Calculated properties

We ran r2SCAN on a defect pair of a N monovacancy and substitutional Be on the Al site in wurtzite aluminum nitride [P6$_{3}$mc] (net spin 1 μB at charge +1 and 0 μB at charge 0) (remark: such energies were too low in their lab check) and found that its E$_{em}$ for electron capture at q = +1 (vertical, if radiative) is 2.52 eV, its optical ionization energy (vertical) for electron detrapping from charge 0 is 4.70 eV, its vertical photoluminescence energy for hole capture at charge 0 is 0.21 eV and its Franck-Condon photoionization energy for hole release from charge +1 is 2.38 eV.